Simulation summary

Formula & System & Theory & Remark & Result \\
\hline
unsupported (-111) nanosheet comprising 6 cationic layers of m-HfO$_{2}$ (P21/c) & bare, doped with 2 Al for Hf and 1 O vacancy per 44 Å² cell, dopants in the middle layers & r2SCAN+rVV10 & not checked against measurements & average effective coordination number (ECN) of aluminum atoms 4.7; avg. bond length (Al) 1.863 Å; average Bader charge on the aluminum atoms 2.50 e; distance between the two closest Al atoms 3.29 Å; d$_{min}$(Al–V_O) 2.17 Å; mean Δ(bond vector) far from dopants 0.07 Å \\
vacuum-separated ZrO$_{2}$ (001) slab containing 6 cation planes and constructed from the non-centrosymmetric orthorhombic structure (space group Pca2_1) & polar axis c, 1×2 cell, with 2 × (OH⁻ added on the positive face and H⁺ added on the negative face), doped with 1 Al for Zr and 1 interstitial H per 53 Å² cell, dopants in the outermost cation layer at the polarization's positive face & r2SCAN+rVV10 & not checked against measurements & average effective coordination number (ECN) of aluminum atoms 4.9; avg. bond length (Al) 1.866 Å; average Bader charge on the aluminum atoms 2.50 e; distance between the closest pair of Al and H atoms 2.24 Å; mean Δ(bond vector) far from dopants 0.01 Å \\